HSE06 gives IrCo2Ni [P4/mmm] an elastic constant C13 of 177.2 GPa, an elastic constant C33 of 242.6 GPa, an elastic constant C44 of 119.7 GPa, a largest spin moment on one atom of 2.363 μB and a Poisson's ratio (Hill average) of 0.344.